| compound | space group | system | theory | remark | result |
|---|---|---|---|---|---|
| monoclinic Ag₂ThBa₂Se₅(010) | C2/m, No. 12 | 4.3 Å slab | PBEsol | - | computed VBM–CBM gap 2.03 eV |
| Nb2AsP | Imm2 | (010) surface, 10.2 Å film | r2SCAN | - | nearest-neighbor distance averaged over all atoms 2.517 angstrom; separation of the film's two opposite outermost atomic planes 8.822 angstrom; separation of the closest pair of atoms 2.368 angstrom |
| trigonal Nb₂Ta₂CN₃ | P3̄m1, No. 164 | - | r2SCAN | - | volume per atom 11.0 A^3/atom |
| tetragonal AlZn₃Ag₄Ca₂ | P4̄m2, No. 115 | Va_Ag⁰ center (site 2 of 3), relative to the pure elements, supercell of 30 atoms | r2SCAN | - | defect formation enthalpy ΔHf 0.84 eV |
| tetragonal Ta₃Ge₂(100) | P4/mbm, No. 127 | 6.8 Å slab | PET-MAD-S 1.6 (machine-learned potential) | - | E_surf 2.35 J/m^2 |
| V2MoAl | P42/mmc | - | PBEsol | - | DOS within ~0.4 eV of EF 1.197 states/eV per atom; GH 60.32 GPa; E_VRH 164.0 GPa; elastic stiffness c11 331.0 GPa; elastic stiffness c12 119.8 GPa; elastic stiffness c13 140.9 GPa |
| orthorhombic PtW | Amm2, No. 38 | Ir_Pt center (next to 4 Pt and 8 W), 1-in-18 replacement | LDA | doubtful: it includes the strain energy of another functional's geometry | substitution energy E_sub 0.07 eV |
| hexagonal Ga₅PtSc₃(101̄0) | P6̄2m, No. 189 | 17.2 Å slab | HSE06 | - | computed VBM–CBM gap 0.00 eV |